{"compound": "hydroxylated (101) face of α-cristobalite SiO2 with 4.9 OH nm⁻² present as single silanols", "system": "band of the bend of OH bonded to Si (mixed with the bend of CH bonded to two C and Hf; Si-O stretch of O bonded to Hf and Si; the higher in wavenumber of 2 such; one mode per cell) at the reacting site after the step O-H* + Hf(MeCp)2Me(OMe) → O-Hf(MeCp)2(OMe)* + CH4, 1.6 nm² supercell", "method": "DFT-PBEsol", "remark": "such values missed their lab check in r2SCAN+rVV10; another conformer than in r2SCAN+rVV10; the product may have lower forms", "vibrational frequency in the harmonic approximation [cm^-1]": 1053}